| Formula | Space group | Theory | Volume [Å³ per atom] |
|---|---|---|---|
| trigonal CGa6Hf10 | #162 | r2SCAN | 18.4 |
| monoclinic HoMnO6Te | #15 | r²SCAN+U | 12.3 |
| triclinic H3O16P4W2 | #1 | r²SCAN+U | 11.5 |
| NaSrSb | P-62m | r²SCAN+rVV10 | 31.5 |
| monoclinic N7NaP4 | #15 | r2SCAN | 11.0 |
| tetragonal Al4Au8La | #139 | r2SCAN | 18.0 |
| monoclinic AgCa2Si2 | #12 | r2SCAN | 22.1 |
| cubic ordered Zr0.125Ti0.875N | #225 | r2SCAN | 9.8 |
| Hf2TaNbGe2 | Immm | r2SCAN | 18.2 |
| RuAu5Zn6 | Cmmm | r2SCAN | 15.2 |
| orthorhombic NiPd6Ta2 | #69 | r2SCAN | 15.1 |
| orthorhombic Cu4MnPd3 | #71 | r2SCAN | 13.2 |
| tetragonal CuMn4Zr5 | #123 | r2SCAN | 18.7 |
| orthorhombic Cl6FeRb2Sn | #71 | r²SCAN+U+rVV10 | 28.4 |
| tetragonal InPt2U2 | #127 | r2SCAN | 22.6 |
| trigonal Ba2LaSe3 | #164 | r²SCAN+rVV10 | 32.8 |